Simulation summary

- one niobium atom on free-standing monolayer 1H-WSe2 with a vacancy of one tungsten and all its six selenium neighbours: HSE06+rVV10 on r²SCAN+rVV10 geometries (remark: not checked against measurements; the top is a crossing of two electronic states; the empty opening is metastable; leaving the opening costs more) trans-sheet penetration energy barrier measured from the as-landed position 0.28 eV
- one Cr adatom on free-standing monolayer 1H-MoS2 with two S vacancies, one per face at the closest possible separation, under 4% biaxial tensile strain: rev-vdW-DF2 on r²SCAN+rVV10 geometries (remark: not checked against measurements; assumes that the spin changes freely) trans-sheet penetration energy barrier measured from the as-landed position 1.45 eV
- S-graphene system (single atom, defect-free sheet, no substrate): r²SCAN+rVV10 (remark: r2SCAN+rVV10 missed the one such barrier measured; bonds of the sheet break open; the atom probably desorbs more easily than it passes) energy barrier from its landing spot through the sheet to the opposite side 9.58 eV
- single Hf atom on freestanding 1H-MoTe2 monolayer with an Te divacancy formed by removing the top and bottom Te atoms of one column: RPBE on r²SCAN+rVV10 geometries (remark: not checked against measurements; the saddle is unconfirmed; a trap on the path costs more to leave; leaving the opening costs more) trans-sheet penetration energy barrier measured from the as-landed position 0.84 eV
- one Sr atom on an unsupported 1H-MoS2 monolayer in which a single Mo is replaced with Re: rev-vdW-DF2 on r²SCAN+rVV10 geometries (remark: not checked against measurements) trans-sheet penetration energy barrier measured from the as-landed position 7.44 eV
- one Cs atom on free-standing monolayer 1H-MoTe2 with one Mo vacancy: HSE06+rVV10 on r²SCAN+rVV10 geometries (remark: not checked against measurements; assumes that the spin changes freely) trans-sheet penetration energy barrier measured from the as-landed position 3.52 eV
- one P atom on free-standing monolayer 1H-MoS2 with two S vacancies, one in each face and as close as they can be: rev-vdW-DF2 on r²SCAN+rVV10 geometries (remark: r2SCAN+rVV10 missed the one such barrier measured; bonds of the sheet break open; only between two bound sites, not for getting free; leaving the opening costs more; partly strain, at r2SCAN+rVV10's lattice constant) energy barrier from its landing spot through the sheet to the opposite side 2.14 eV
- one C atom on free-standing monolayer 1H-WS2 with two S vacancies, one in each face and as close as they can be: RPBE-D3(0) on r²SCAN+rVV10 geometries (remark: r2SCAN+rVV10 missed the one such barrier measured; bonds of the sheet break open; only between two bound sites, not for getting free; leaving the opening costs more; partly strain, at r2SCAN+rVV10's lattice constant) energy barrier from its landing spot through the sheet to the opposite side 0.58 eV